Calculated properties

Li3Au13 in Im-3m; DFT (r2SCAN); calculated band-gap energy 0.00 eV
PrZn2Ga2 in I4/mmm; DFT (r2SCAN); V/N 19.0 A^3/atom
Ba3LaO4 in C2/m; Meep, on r2SCAN; wire grid polarizer contrast ratio at 248 nm 7.1 dB; TM transmittance of the wire-grid polarizer at 248 nm 75 %
ScZr4Te8 in C2/m; DFT (r2SCAN); density ρ 6.11 g/cc; energy above the lowest-energy combination of other phases -2 meV per atom; cohesive energy 4.61 eV/atom; density of states at the Fermi energy 0.44 per eV per atom
TiO in Fm-3m, (111) surface; DFT-PBEsol (remark: perhaps lowered by a distortion); surface energy 1.07 J/m2
Ba2Au7In12 in P-6; DFT (r2SCAN); second-highest principal plasma energy divided by the highest 0.67; total solar absorptance of a smooth, flat surface 25 %; T_vis (daylight, 10 nm thick film) 22 %; negative of the ratio of the real to the imaginary part of the permittivity at 633 nm 0.89; spectral reflectance at 633 nm 73 %; difference in reflectivity between polarization directions at a wavelength of 633 nm 0 points
SrCa3O4 in C2/m, temperature: 300, grain: 20, mass of: Sr, mass: 54.9; Boltzmann equation in r2SCAN+U, with Sr's mass set to 54.9; relative coherence contribution to the lattice thermal conductivity at 300 K (BTE, r2SCAN+U, mass of one element modified) 4.11 %; proportion of heat-carrying phonon scattering caused by 4-phonon interactions at 300 K (Peierls-Boltzmann equation, r2SCAN with a Hubbard U correction, one element assigned a different mass) 9.4 %; mean free path above which phonons carry half of the heat at 300 K (Boltzmann transport equation, r²SCAN+U, altered mass for one element) 25.9 nm; a-axis lattice thermal conductivity at 300 K (BTE, r2SCAN+U, atomic mass of one element modified) 10.02 W m⁻¹ K⁻¹; b-axis lattice thermal conductivity κl at T = 300 K from Boltzmann transport theory in r2SCAN+U, with one element assigned a different mass 11.75 W m⁻¹ K⁻¹; κL along c at 300 K (r2SCAN+U BTE, modified mass for one element) 9.06 W m⁻¹ K⁻¹
Ga2TeS2 in Cc; r2SCAN+rVV10; density ρ 4.54 g/cc; energy above the lowest-energy combination of other phases 63 meV per atom; cohesive energy 3.55 eV/atom
(10-11)-oriented La2Zn3Al6 surface in P-62m; DFT (r2SCAN); surface energy 1.30 J/m2
rhombohedral Ca3SiO5 in R3m; DFT (r2SCAN); formation energy from the elements -3.25 eV/atom [observed: formation enthalpy -700.6 kcal/mol (hatrurite)]
ScPtGe in Pnma, (101) surface; DFT (r2SCAN); work function φ 3.68 eV
AlVSe2O8 in P21/c, temperature: 300; Boltzmann equation in r2SCAN+U+rVV10; orientation-averaged phonon thermal conductivity at T = 300 K from r²SCAN+U Boltzmann transport calculations 3.05 W m⁻¹ K⁻¹; smallest eigenvalue of the κ_lat tensor (r2SCAN+U+vdW, T = 300 K) 1.92 W m⁻¹ K⁻¹; κL,max/κL,min at 300 K from the r²SCAN+U phonon BTE 2.06; avg. phonon Γ/ω (r2SCAN+U+vdW, 300 K) 2.2 %; wave-like tunneling fraction of the lattice thermal conductivity at 300 K from the Boltzmann transport equation with r2SCAN+U 17.15 %
Ag3Zn2SbO6 in R-3c, plane: (0 0 1), donors: 10, acceptors: 10, bias: 0.3, permittivity: 2.01; Kwant, on bands from HSE06 with spin-orbit coupling (remark: with a chosen permittivity of 2.01); tunnelling current at a reverse bias of 0.3 V 2.6 log₁₀ of A/cm²; zero-bias tunneling resistance -0.6 log₁₀ of Ω cm²; forward peak current density of the tunnel junction -1.4 log₁₀ of A/cm²
La3Cu3Sb4 in I-43d; DFT (r2SCAN); electron-phonon coupling strength calculated with r2SCAN at a hole concentration of 0.1 per atom 0.39; logarithmic average phonon frequency ω_log at 0.1 holes per atom in r2SCAN 11.4 meV; superconducting critical temperature Tc at a hole doping of 0.1 per atom (anisotropic theory, r2SCAN) 0.4 K; superconducting Tc at 0.1 holes/atom (r2SCAN) 0.4 K
BaCuCl3 in Cmcm; r2SCAN+rVV10; density ρ 4.06 g/cc; energy above the lowest-energy combination of other phases 87 meV per atom; cohesive energy 4.04 eV/atom
Mg3MoN4 in Pmn21, temperature: 300, grain: 20, mass of: Mo, mass: 24.3; Boltzmann equation in the hybrid HSE06, with Mo's mass set to 24.3; average lattice thermal conductivity at 300 K from the Boltzmann transport equation (HSE06, mass of one element changed) 39.23 W m⁻¹ K⁻¹; lattice thermal conductivity along the most conductive direction at 300 K from the Boltzmann transport equation (HSE06, atomic mass of one element changed) 41.65 W m⁻¹ K⁻¹; smallest principal value of the HSE06 BTE lattice thermal conductivity tensor at 300 K with the mass of one element artificially altered 35.97 W m⁻¹ K⁻¹; HSE06 BTE anisotropy factor of κ_lat (max/min over directions) at T = 300 K with the mass of one atomic species changed 1.16; average isotopically pure lattice thermal conductivity at 300 K (BTE, HSE06, atomic mass of one element changed) 41.39 W m⁻¹ K⁻¹; phonon ⟨Γ/ω⟩ at 300 K (HSE06, BTE, modified mass for one element) 0.66 %